First-principles data

| formula | system | functional | remark | (0/-1) charge transition level above the VBM of Si₀.₇₅Ge₀.₂₅ [eV] |
|---|---|---|---|---|
| SiO₂/Si₀.₇₅Ge₀.₂₅(001) strained to Si | Si dangling bond (backed by two Si and one Ge, a centre of the Pb family) with added S near the interface, 0.9 Å into the Si0.75Ge0.25 from interface 1 | HISS | one site in one model; a lower structure may be missing; the same calculation in HSE06 missed its lab check | 0.32 |